Calculated properties

Task: estimate the r2SCAN+rVV10 result for Br6HgNbRb2 [R-3m, No. 166].
Answer: Rb 4p orbital occupancy per atom 6.0, Rb 4p-band center vs. VBM (occupied states) -11.30 eV, Hg 5d orbital occupancy per atom 10, Hg 5d-band center vs. VBM (occupied states) -5.19 eV, Nb 4d orbital occupancy per atom 3.7 and Br 4p orbital occupancy per atom 5.4